DFT results

Formula; System; Method; Remark; Result
hydrogen-passivated silicon (110) surface outside the reaction site; "reaction SnCl2(g) → SnCl2* (addition to dangling bonds; the Sn atom bridges the two sites) at two bonded surface atoms (bare Si and bare Si), 1.25 nm² simulation cell"; transition-state theory on HSE06-D3(BJ)//r2SCAN+rVV10; "r2SCAN+rVV10 missed its lab check on barriers; a barrierless path may exist; a lower path may exist"; "log10[k(400 °C)/s⁻¹], starting from the adsorbed state 11.0; log10[k(600 °C)/s⁻¹], starting from the adsorbed state 11.3; log10[k(800 °C)/s⁻¹], starting from the adsorbed state 11.5; log10[k(1000 °C)/s⁻¹], starting from the adsorbed state 11.7"
hydrogen-passivated silicon (110) surface outside the reaction site; "reaction GeH4(g) → GeH3* + H* (dissociative adsorption; GeH3 goes to the Si atom and H to the Ge atom) at two bonded surface atoms (bare Si and bare Ge), 1.25 nm² simulation cell"; transition-state theory on HSE06-D3(BJ)//r2SCAN+rVV10 with a ωB97M-V cluster correction; "r2SCAN+rVV10 missed its lab check on barriers; a lower path may exist; one fragment hasn't reached its own site"; "log10[k(800 °C)/s⁻¹], starting from the adsorbed state 9.4; log10[k(1000 °C)/s⁻¹], starting from the adsorbed state 9.9"
amorphous SiO2 with 4.1 Si-CH3 per nm²; etch step (*O)2Si(CH3)2 + HF(g) + HF(g) → (*O)SiF(CH3)2 + *OH + HF(g) (HF breaking the Si-O back bond, with a second HF as the proton's relay), at the Si that starts bonded to O at 1.64, O at 1.65, C at 1.84 and C at 1.85 Å, whose 1.65 Å bond breaks, 1.45 nm² cell; transition-state theory on r2SCAN+rVV10; "this method missed its lab check on barriers; may include the release of crowding strain; one patch of a glass that a learned potential made; one site of one small amorphous model"; "log base 10 of the per-second reaction rate constant of the adsorbed species at 25 °C -6.2; log base 10 of the per-second reaction rate constant of the adsorbed species at 250 °C 1.3; log base 10 of the per-second reaction rate constant of the adsorbed species at 600 °C 5.2"